Relaxed structures from a DFT study of Ta on Si's site at the Frank partial of vacancy type in Si (Fd-3m)

They can include metastable forms and reference structures, such as a clean host or a free molecule. Learned potentials proposed many of the starting structures, and made any amorphous part.

The defect in the dipole's cell (Si615Ta, net moment 1 μB), relaxed in r2SCAN:
616
Lattice="21.269 -20.057 -2.2998 19.0102 20.057 1.6686 0 0 15.3992" pbc="T T T"
Si 34.033 -6.052 -0.571
Si 34.039 -3.656 -0.584
Si 36.274 -2.788 -0.599
Si 31.86 -7.068 -0.534
Si 29.61 -3.174 -0.539
Si 22.989 -13.38 -0.356
Si 23.022 -11.026 -0.365
Si 29.709 -10.604 -0.442
Si 25.249 -10.153 -0.397
Si 25.287 -7.791 -0.403
Si 20.749 -7.28 -0.365
Si 27.47 -6.785 -0.439
Si 20.756 -4.971 -0.37
Si 27.509 -4.404 -0.426
Si 16.362 -4.16 -0.358
Si 22.958 -4.188 -0.385
Si 22.865 -1.9 -0.364
Si 18.428 -17.275 -0.31
Si 20.702 -16.521 -0.329
Si 20.732 -14.17 -0.329
Si 16.181 -13.316 -0.282
Si 16.201 -10.953 -0.283
Si 18.483 -10.331 -0.324
Si 18.509 -8.011 -0.339
Si 14.029 -6.874 -0.291
Si 14.053 -4.541 -0.335
Si 24.993 -1.079 -0.346
Si 11.762 -9.707 -0.179
Si 11.737 -7.32 -0.156
Si 24.952 1.185 -0.243
Si 7.357 -6.051 -0.072
Si 27.249 1.367 -0.103
Si 7.391 -3.634 -0.034
Si 9.663 -2.888 -0.044
Si 0.563 0.393 0.037
Si 2.813 -0.38 0.055
Si 7.312 0.437 0.138
Si 9.55 -0.352 0.244
Si 30.763 0.355 1.207
Si 32.916 -2.87 1.346
Si 13.212 -1.372 1.257
Si 32.986 -0.43 1.266
Si 39.701 -0.377 1.331
Si 37.458 0.397 1.323
Si 30.724 -6.339 1.398
Si 30.75 -3.918 1.373
Si 15.494 -1.138 1.403
Si 30.61 2.913 1.435
Si 32.878 3.658 1.405
Si 32.917 6.079 1.435
Si 26.361 -13.254 1.54
Si 26.389 -10.877 1.524
Si 28.57 -9.878 1.485
Si 28.607 -7.486 1.476
Si 24.126 -7.127 1.531
Si 24.134 -4.797 1.537
Si 26.32 -3.843 1.52
Si 19.663 -1.911 1.521
Si 15.454 1.127 1.496
Si 28.549 7.373 1.525
Si 28.521 9.756 1.542
Si 21.849 -17.286 1.595
Si 24.11 -16.488 1.579
Si 17.31 -14.123 1.635
Si 24.132 -14.124 1.567
Si 19.588 -13.42 1.602
Si 19.62 -11.08 1.597
Si 21.874 -10.31 1.565
Si 15.109 -10.091 1.65
Si 21.9 -7.976 1.558
Si 15.114 -7.746 1.629
Si 17.404 -7.235 1.588
Si 17.434 -4.937 1.57
Si 19.654 -4.217 1.556
Si 12.977 -3.655 1.589
Si 26.117 -1.544 1.638
Si 21.813 -1.14 1.556
Si 21.756 1.159 1.618
Si 17.564 1.948 1.55
Si 23.949 4.192 1.638
Si 26.249 4.578 1.637
Si 19.55 5.009 1.649
Si 26.263 6.91 1.612
Si 21.777 8.049 1.644
Si 21.794 10.366 1.649
Si 24.078 10.978 1.613
Si 24.092 13.341 1.629
Si 12.835 -10.642 1.728
Si 23.908 1.916 1.673
Si 17.356 4.225 1.662
Si 12.771 4.414 1.732
Si 19.541 7.316 1.664
Si 14.985 7.805 1.71
Si 15.017 10.165 1.719
Si 17.243 11.046 1.688
Si 17.274 13.398 1.693
Si 19.529 14.192 1.67
Si 19.557 16.542 1.682
Si 21.832 17.293 1.672
Si 8.415 -6.992 1.837
Si 10.662 -6.366 1.795
Si 10.67 -3.947 1.838
Si 12.797 6.792 1.753
Si 10.562 10.587 1.778
Si 3.974 -3.552 1.921
Si 6.246 -2.802 1.909
Si 10.692 3.137 1.932
Si 6.224 3.657 1.941
Si 6.233 6.051 1.914
Si 8.413 7.049 1.881
Si 6.191 -0.389 2.038
Si 27.729 0.16 1.967
Si 3.95 0.407 1.994
Si 3.987 2.8 1.955
Si 10.58 0.669 2.225
Si 29.701 -0.669 3.038
Si 12.633 -0.125 3.126
Si 36.315 -0.394 3.238
Si 34.083 0.403 3.211
Si 31.863 -7.068 3.316
Si 34.035 -6.052 3.281
Si 34.046 -3.656 3.27
Si 29.59 -3.143 3.271
Si 36.277 -2.789 3.254
Si 34.017 2.818 3.315
Si 36.288 3.569 3.292
Si 29.709 -10.6 3.402
Si 25.286 -7.797 3.45
Si 27.475 -6.793 3.413
Si 27.508 -4.414 3.426
Si 16.488 -1.899 3.353
Si 18.635 -1.135 3.441
Si 14.25 1.579 3.424
Si 29.615 3.982 3.398
Si 29.618 6.402 3.423
Si 31.862 7.025 3.376
Si 18.419 -17.279 3.545
Si 20.696 -16.525 3.524
Si 20.728 -14.174 3.524
Si 22.986 -13.383 3.497
Si 23.02 -11.031 3.487
Si 18.475 -10.341 3.527
Si 25.249 -10.158 3.455
Si 18.497 -8.022 3.512
Si 20.736 -7.295 3.486
Si 20.735 -4.988 3.482
Si 14.045 -4.547 3.517
Si 16.352 -4.167 3.494
Si 22.934 -4.209 3.468
Si 22.774 -1.927 3.508
Si 24.881 -1.105 3.547
Si 18.551 1.164 3.482
Si 20.688 1.94 3.516
Si 25.167 7.787 3.534
Si 25.167 10.128 3.534
Si 27.443 10.679 3.481
Si 16.172 -13.326 3.568
Si 16.193 -10.962 3.568
Si 14.022 -6.881 3.56
Si 24.845 1.161 3.65
Si 27.309 3.69 3.572
Si 13.973 3.859 3.629
Si 20.647 4.246 3.565
Si 16.157 4.815 3.598
Si 22.861 4.969 3.555
Si 16.154 7.143 3.624
Si 22.88 7.268 3.56
Si 18.377 7.999 3.594
Si 18.396 10.332 3.605
Si 20.648 11.109 3.578
Si 20.676 13.446 3.588
Si 16.13 14.138 3.624
Si 22.956 14.141 3.564
Si 16.149 16.501 3.624
Si 18.407 17.302 3.612
Si 11.756 -9.716 3.671
Si 11.732 -7.327 3.695
Si 11.663 7.484 3.692
Si 11.7 9.873 3.695
Si 13.877 10.883 3.652
Si 13.904 13.26 3.65
Si 7.358 -6.052 3.777
Si 7.393 -3.635 3.816
Si 9.666 -2.888 3.807
Si 27.117 1.397 3.844
Si 9.556 6.316 3.803
Si 2.811 -0.381 3.911
Si 0.561 0.394 3.898
Si 7.362 2.873 3.868
Si 9.546 3.885 3.852
Si 7.315 0.437 3.986
Si 9.553 -0.353 4.092
Si 30.702 0.362 5.02
Si 13.212 -1.372 5.112
Si 32.939 -0.43 5.099
Si 30.717 -6.326 5.236
Si 30.726 -3.893 5.202
Si 32.902 -2.869 5.189
Si 39.682 -0.377 5.187
Si 37.427 0.393 5.183
Si 28.573 -9.885 5.333
Si 28.612 -7.496 5.323
Si 15.494 -1.14 5.265
Si 30.595 2.9 5.294
Si 32.865 3.648 5.259
Si 32.907 6.068 5.285
Si 21.852 -17.287 5.443
Si 24.112 -16.489 5.429
Si 24.133 -14.125 5.417
Si 26.362 -13.256 5.39
Si 19.611 -11.088 5.448
Si 26.39 -10.879 5.375
Si 21.867 -10.317 5.416
Si 21.891 -7.983 5.408
Si 17.394 -7.245 5.44
Si 24.118 -7.136 5.38
Si 17.422 -4.946 5.422
Si 24.12 -4.808 5.386
Si 19.64 -4.226 5.41
Si 26.307 -3.857 5.368
Si 12.976 -3.656 5.441
Si 19.63 -1.92 5.388
Si 21.772 -1.144 5.436
Si 15.451 1.126 5.359
Si 17.558 1.948 5.418
Si 28.544 7.352 5.369
Si 28.518 9.741 5.389
Si 17.296 -14.134 5.488
Si 19.577 -13.428 5.454
Si 15.099 -10.103 5.501
Si 15.105 -7.757 5.48
Si 26.067 -1.564 5.486
Si 21.652 1.154 5.461
Si 23.776 1.931 5.512
Si 17.352 4.225 5.51
Si 23.928 4.202 5.482
Si 26.228 4.6 5.475
Si 19.544 5.012 5.49
Si 26.248 6.927 5.456
Si 19.539 7.318 5.512
Si 21.773 8.055 5.484
Si 21.792 10.371 5.494
Si 17.245 11.044 5.538
Si 24.076 10.982 5.47
Si 24.092 13.343 5.483
Si 17.274 13.397 5.544
Si 19.53 14.19 5.522
Si 19.556 16.54 5.534
Si 21.832 17.292 5.523
Si 12.824 -10.658 5.579
Si 10.66 -6.372 5.646
Si 12.774 4.41 5.582
Si 12.8 6.787 5.601
Si 14.987 7.802 5.559
Si 15.019 10.163 5.569
Si 10.564 10.587 5.628
Si 8.414 -6.998 5.686
Si 10.67 -3.951 5.69
Si 8.413 7.051 5.727
Si 3.974 -3.551 5.771
Si 6.247 -2.802 5.758
Si 27.662 0.138 5.843
Si 3.957 0.407 5.842
Si 3.988 2.801 5.803
Si 10.693 3.136 5.782
Si 6.225 3.66 5.789
Si 6.233 6.055 5.762
Si 6.197 -0.389 5.886
Si 10.576 0.669 6.074
Si 29.648 -0.668 6.876
Si 12.626 -0.125 6.978
Si 34.029 -6.051 7.128
Si 34.028 -3.654 7.12
Si 29.571 -3.142 7.114
Si 36.263 -2.791 7.105
Si 36.261 -0.396 7.097
Si 33.998 0.388 7.08
Si 36.268 3.558 7.146
Si 31.86 -7.073 7.15
Si 16.489 -1.9 7.217
Si 33.989 2.802 7.174
Si 31.846 7.007 7.225
Si 22.987 -13.384 7.346
Si 23.02 -11.031 7.337
Si 29.71 -10.607 7.251
Si 25.248 -10.16 7.305
Si 25.283 -7.8 7.299
Si 20.731 -7.3 7.338
Si 27.473 -6.808 7.258
Si 20.727 -4.993 7.334
Si 27.511 -4.433 7.261
Si 16.352 -4.168 7.35
Si 22.926 -4.216 7.319
Si 18.636 -1.132 7.315
Si 14.241 1.58 7.281
Si 29.585 3.95 7.278
Si 29.604 6.373 7.274
Si 27.439 10.669 7.328
Si 18.424 -17.28 7.388
Si 20.699 -16.524 7.371
Si 20.73 -14.174 7.372
Si 16.156 -13.336 7.422
Si 16.182 -10.973 7.419
Si 18.467 -10.347 7.378
Si 18.491 -8.028 7.363
Si 14.019 -6.887 7.411
Si 14.045 -4.551 7.37
Si 22.769 -1.936 7.373
Si 24.874 -1.105 7.411
Si 18.551 1.168 7.355
Si 20.686 1.952 7.4
Si 27.267 3.731 7.413
Si 20.629 4.255 7.411
Si 22.832 4.996 7.386
Si 22.869 7.287 7.405
Si 25.161 7.771 7.396
Si 18.379 7.997 7.446
Si 25.165 10.117 7.39
Si 20.65 11.103 7.43
Si 20.677 13.441 7.44
Si 22.956 14.142 7.416
Si 11.748 -9.728 7.521
Si 11.728 -7.335 7.547
Si 24.675 1.159 7.474
Si 13.975 3.862 7.482
Si 16.161 4.816 7.451
Si 16.155 7.144 7.475
Si 11.665 7.48 7.54
Si 11.703 9.867 7.541
Si 18.397 10.33 7.457
Si 13.878 10.881 7.501
Si 13.904 13.26 7.501
Si 16.129 14.137 7.475
Si 16.147 16.501 7.479
Si 18.405 17.302 7.465
Si 7.357 -6.053 7.626
Si 26.905 1.47 7.594
Si 9.556 6.316 7.65
Si 7.393 -3.636 7.665
Si 9.665 -2.889 7.656
Si 0.566 0.393 7.74
Si 7.362 2.873 7.716
Si 9.546 3.885 7.7
Si 2.815 -0.381 7.755
Si 7.315 0.437 7.836
Si 9.552 -0.352 7.943
Si 30.533 0.295 8.942
Si 30.722 -3.928 9.03
Si 32.884 -2.878 9.05
Si 13.2 -1.371 8.963
Si 32.838 -0.436 8.991
Si 39.69 -0.379 9.023
Si 37.438 0.392 9.011
Si 30.718 -6.351 9.074
Si 15.48 -1.138 9.117
Si 32.846 3.63 9.127
Si 32.885 6.046 9.135
Si 26.362 -13.261 9.238
Si 26.389 -10.886 9.223
Si 28.572 -9.894 9.181
Si 28.607 -7.509 9.171
Si 24.124 -7.13 9.232
Si 24.129 -4.797 9.234
Si 26.324 -3.88 9.208
Si 15.445 1.127 9.215
Si 30.559 2.895 9.206
Si 28.516 7.342 9.204
Si 28.509 9.735 9.24
Si 21.852 -17.288 9.291
Si 24.111 -16.491 9.278
Si 17.307 -14.125 9.333
Si 24.132 -14.128 9.266
Si 19.585 -13.421 9.301
Si 19.618 -11.08 9.296
Si 21.872 -10.31 9.266
Si 21.9 -7.975 9.257
Si 15.094 -7.772 9.331
Si 17.391 -7.25 9.292
Si 17.427 -4.948 9.276
Si 19.65 -4.219 9.266
Si 12.973 -3.656 9.291
Si 19.659 -1.913 9.254
Si 26.211 -1.568 9.263
Si 21.807 -1.123 9.306
Si 21.675 1.171 9.345
Si 17.552 1.951 9.283
Si 23.902 4.234 9.298
Si 26.234 6.891 9.325
Si 21.775 8.048 9.345
Si 21.792 10.365 9.35
Si 24.075 10.981 9.322
Si 24.092 13.343 9.333
Si 12.791 -10.697 9.429
Si 15.078 -10.127 9.351
Si 23.798 1.969 9.419
Si 17.355 4.228 9.367
Si 12.773 4.412 9.433
Si 26.215 4.555 9.367
Si 19.551 5.012 9.352
Si 19.539 7.318 9.367
Si 14.987 7.803 9.41
Si 15.018 10.163 9.419
Si 17.245 11.043 9.389
Si 17.275 13.395 9.394
Si 19.53 14.189 9.371
Si 19.558 16.539 9.383
Si 21.833 17.292 9.372
Si 8.412 -6.995 9.535
Si 10.659 -6.371 9.495
Si 10.668 -3.951 9.539
Si 12.799 6.79 9.453
Si 10.563 10.583 9.47
Si 3.975 -3.551 9.62
Si 6.247 -2.803 9.607
Si 27.538 0.352 9.588
Si 10.691 3.139 9.632
Si 6.225 3.657 9.639
Si 6.234 6.051 9.611
Si 8.414 7.047 9.576
Si 6.195 -0.389 9.735
Si 3.956 0.406 9.69
Si 3.988 2.8 9.652
Si 10.573 0.672 9.925
Si 29.426 -1.01 10.607
Si 12.62 -0.124 10.831
Si 36.268 -2.789 10.949
Si 36.293 -0.394 10.92
Si 34.048 0.4 10.891
Si 31.856 -7.062 11.008
Si 34.03 -6.053 10.979
Si 34.035 -3.657 10.967
Si 29.525 -3.355 10.976
Si 34.018 2.811 11.015
Si 36.287 3.566 10.991
Si 29.709 -10.602 11.105
Si 25.268 -7.828 11.149
Si 27.452 -6.863 11.111
Si 27.446 -4.514 11.132
Si 16.48 -1.9 11.062
Si 14.235 1.581 11.136
Si 29.483 3.923 11.142
Si 29.498 6.359 11.141
Si 31.794 6.942 11.077
Si 18.427 -17.279 11.238
Si 20.701 -16.526 11.22
Si 20.729 -14.176 11.22
Si 22.985 -13.39 11.195
Si 23.015 -11.04 11.186
Si 18.492 -10.312 11.224
Si 25.241 -10.179 11.154
Si 18.529 -7.986 11.21
Si 20.776 -7.235 11.185
Si 20.805 -4.909 11.181
Si 14.044 -4.55 11.217
Si 16.351 -4.168 11.198
Si 23.021 -4.074 11.168
Si 23.006 -1.747 11.192
Si 18.626 -1.131 11.158
Si 25.179 -0.816 11.227
Si 18.554 1.168 11.215
Ta 29.176 1.351 11.172
Si 25.176 1.526 11.236
Si 26.944 3.247 11.249
Si 25.163 7.775 11.248
Si 25.165 10.119 11.24
Si 27.437 10.673 11.178
Si 16.182 -13.307 11.263
Si 16.206 -10.944 11.266
Si 14.019 -6.885 11.259
Si 20.692 1.947 11.272
Si 13.973 3.863 11.333
Si 20.649 4.253 11.272
Si 16.159 4.818 11.303
Si 22.865 4.972 11.264
Si 16.154 7.145 11.327
Si 22.873 7.269 11.268
Si 18.378 7.998 11.299
Si 18.396 10.33 11.308
Si 20.65 11.103 11.282
Si 13.901 13.261 11.348
Si 20.677 13.441 11.29
Si 16.128 14.137 11.322
Si 22.956 14.142 11.266
Si 16.146 16.501 11.324
Si 18.405 17.301 11.311
Si 11.749 -9.724 11.37
Si 11.729 -7.333 11.393
Si 11.662 7.486 11.39
Si 11.698 9.875 11.391
Si 13.876 10.883 11.35
Si 7.357 -6.053 11.476
Si 7.392 -3.635 11.515
Si 9.664 -2.889 11.506
Si 9.555 6.317 11.502
Si 2.813 -0.381 11.604
Si 0.563 0.392 11.586
Si 7.362 2.873 11.567
Si 9.545 3.887 11.551
Si 7.313 0.437 11.685
Si 9.549 -0.352 11.792
Si 13.198 -1.372 12.812
Si 32.99 -0.423 12.819
Si 30.72 -6.341 12.943
Si 30.73 -3.914 12.931
Si 32.901 -2.867 12.891
Si 39.69 -0.377 12.871
Si 30.784 0.382 12.897
Si 37.44 0.394 12.858
Si 32.881 3.672 12.943
Si 28.573 -9.889 13.039
Si 28.608 -7.502 13.034
Si 15.479 -1.139 12.965
Si 32.916 6.08 12.987
Si 21.853 -17.287 13.142
Si 24.112 -16.49 13.129
Si 24.133 -14.127 13.117
Si 19.588 -13.415 13.149
Si 26.363 -13.259 13.091
Si 19.624 -11.073 13.144
Si 26.39 -10.884 13.076
Si 21.877 -10.3 13.112
Si 21.912 -7.961 13.106
Si 17.413 -7.226 13.137
Si 24.136 -7.105 13.076
Si 17.446 -4.928 13.118
Si 24.162 -4.764 13.085
Si 19.67 -4.205 13.104
Si 26.339 -3.779 13.063
Si 12.973 -3.657 13.14
Si 19.697 -1.902 13.065
Si 21.856 -1.122 13.104
Si 15.443 1.126 13.067
Si 17.55 1.951 13.135
Si 30.622 2.92 13.08
Si 26.251 6.857 13.146
Si 28.519 7.364 13.092
Si 28.506 9.749 13.091
Si 17.31 -14.12 13.181
Si 15.115 -10.083 13.199
Si 15.121 -7.739 13.178
Si 26.316 -1.44 13.159
Si 21.805 1.172 13.154
Si 23.968 1.938 13.189
Si 17.357 4.228 13.215
Si 23.926 4.213 13.21
Si 26.238 4.507 13.165
Si 19.555 5.011 13.202
Si 19.54 7.317 13.219
Si 21.777 8.046 13.198
Si 21.793 10.364 13.201
Si 17.244 11.045 13.238
Si 24.076 10.981 13.172
Si 24.092 13.343 13.183
Si 17.273 13.397 13.243
Si 19.529 14.19 13.22
Si 19.557 16.54 13.231
Si 21.832 17.293 13.221
Si 12.841 -10.636 13.277
Si 10.659 -6.371 13.344
Si 12.771 4.415 13.283
Si 12.797 6.793 13.302
Si 14.985 7.805 13.26
Si 15.017 10.165 13.269
Si 10.56 10.591 13.324
Si 8.411 -6.993 13.387
Si 10.668 -3.951 13.388
Si 28.043 0.228 13.382
Si 8.413 7.05 13.429
Si 3.974 -3.55 13.47
Si 6.246 -2.802 13.457
Si 3.954 0.407 13.54
Si 3.988 2.8 13.502
Si 10.69 3.139 13.482
Si 6.225 3.658 13.489
Si 6.233 6.052 13.462
Si 6.194 -0.389 13.586
Si 10.569 0.671 13.773
Si 29.771 -0.743 14.71
Si 12.616 -0.126 14.678
Si 36.326 -0.393 14.788
Si 34.098 0.404 14.763
Si 36.288 3.571 14.838
Si 16.505 -1.893 14.898
Si 34.016 2.818 14.859
Si 31.869 7.035 14.926
Si 18.658 -1.13 14.981
Si 18.607 1.17 15.036
Si 14.226 1.58 14.981
Si 29.605 4.028 14.967
Si 29.622 6.427 14.987
Si 27.438 10.677 15.032
Si 20.76 1.943 15.076
Si 27.311 3.678 15.119
Si 20.647 4.246 15.122
Si 22.853 4.974 15.13
Si 22.881 7.269 15.118
Si 25.173 7.752 15.081
Si 18.377 8 15.148
Si 25.17 10.104 15.08
Si 20.649 11.105 15.13
Si 20.677 13.443 15.139
Si 22.955 14.144 15.115
Si 13.973 3.864 15.181
Si 16.16 4.82 15.151
Si 16.153 7.147 15.176
Si 11.661 7.486 15.241
Si 11.698 9.876 15.242
Si 18.396 10.332 15.157
Si 13.875 10.883 15.201
Si 13.902 13.26 15.199
Si 16.128 14.139 15.172
Si 16.147 16.503 15.172
Si 18.406 17.302 15.16
Si 7.361 2.873 15.418
Si 9.544 3.886 15.402
Si 9.554 6.317 15.352
